DFT results

amorphous HfO2 on amorphous InGa3Zn2O8, O atom (bonded to 3 Ga at 1.93 to 2.04 Å; 3.7 Å from the defect's centre; 4.0 Å into the amorphous InGa3Zn2O8 from the other interface) at an O vacancy with added 2 H (charge +4; 6.2 Å into the amorphous InGa3Zn2O8 from the interface) in a stack by DFT-HSE06 (remark: one small model of the interface; includes a wider rearrangement of the stack; atoms move off their sites; the passivant doesn't stay bonded at the defect) -> intrinsic-atomic-orbital (IAO) charge of O (ground state) -0.79 e
HfO2/SiO2/(110) Si heterostructure, O atom (bonded to 1 H at 0.96 Å and 2 Hf at 2.00 to 2.33 Å; bonded to the added H; 2.9 Å into the amorphous HfO2 from the SiO2/HfO2 interface nearest the channel's lower face) at interstitial H (charge +1; 2.4 Å into the amorphous HfO2 from the SiO2/HfO2 interface nearest the channel's lower face) in a stack by DFT-HSE06 (remark: one small model of the interface) -> intrinsic-atomic-orbital (IAO) charge of O (ground state) -0.75 e
amorphous Al2O3 on amorphous In3GaZn2O8, O atom (bonded to 2 Al at 1.72 to 1.73 Å and 1 In at 2.24 Å; 2.9 Å from the defect's centre; 0.6 Å into the amorphous In3GaZn2O8 from the interface) at an O vacancy (charge 0; 1.2 Å into the amorphous Al2O3 from the interface) in a stack by DFT-HSE06 (remark: one small model of the interface) -> intrinsic-atomic-orbital (IAO) charge of O (ground state) -0.90 e
HfO2/SiO2 dielectric stack on the (001) surface of Si0.5Ge0.5 constrained in plane to the Si lattice constant, O atom (bonded to 2 Si at 1.62 to 1.69 Å with an angle of 141°; 3.4 Å from the defect's centre; 1.0 Å into the amorphous SiO2 from the Si0.5Ge0.5/SiO2 interface at the channel's upper face) at a Si dangling bond (backed by two Si and one Ge) (charge -1; 0.2 Å into the Si0.5Ge0.5 from the Si0.5Ge0.5/SiO2 interface at the channel's upper face) in a stack by DFT-HSE06 (remark: one small model of the interface; the alloy is an ordered stand-in) -> intrinsic-atomic-orbital (IAO) charge of O (ground state) -0.90 e
Si3N4 on the polar faces of GaN, added O atom (bonded to 1 H at 0.96 Å and 1 Si at 1.64 Å with an angle of 122°; 1.2 Å into the amorphous Si3N4 from the interface at the N face (000-1) of GaN) at a Si dangling bond (backed by three N) with added OH (charge 0; 1.4 Å into the amorphous Si3N4 from the interface at the N face (000-1) of GaN) in a stack by DFT-HSE06 (remark: one small model of the interface) -> intrinsic-atomic-orbital (IAO) charge of O (ground state) -0.82 e
HfO2 (monoclinic, (001) orientation) on SiO2 (amorphous), O atom (bonded to 1 O at 1.44 Å, 1 Hf at 2.06 Å and 1 Y at 2.44 Å; bonded to the added Y; 0.6 Å into the monoclinic HfO2 from the interface) at Y on Hf's site (charge +1; 1.0 Å into the monoclinic HfO2 from the interface) in a stack by DFT-HSE06 (remark: one small model of the interface) -> intrinsic-atomic-orbital (IAO) charge of O (ground state) -0.43 e
amorphous Al2O3 film on amorphous InGaZnO4, O atom (bonded to 1 N at 1.28 Å, 1 In at 2.24 Å and 1 Zn at 2.27 Å; bonded to the added N; 2.4 Å into the amorphous InGaZnO4 from the interface) at an O vacancy with added N (charge +5; 1.9 Å into the amorphous InGaZnO4 from the interface) in a stack by DFT-HSE06 (remark: one small model of the interface; includes a wider rearrangement of the stack; an unsure alignment; atoms move off their sites; the passivant doesn't stay bonded at the defect) -> intrinsic-atomic-orbital (IAO) charge of O (ground state) -0.43 e
Hf0.5Zr0.5O2/SiO2/(001) Si heterostructure, O atom (bonded to 1 Si at 1.63 Å, 1 Hf at 2.07 Å and 1 Zr at 2.29 Å; 2.3 Å from the defect's centre; 0.3 Å into the amorphous SiO2 from the SiO2/Hf0.5Zr0.5O2 interface nearest the channel's lower face) at an O vacancy (charge 0; 0.1 Å into the amorphous SiO2 from the SiO2/Hf0.5Zr0.5O2 interface nearest the channel's lower face) in a stack by DFT-HSE06 (remark: one small model of the interface) -> intrinsic-atomic-orbital (IAO) charge of O (ground state) -0.84 e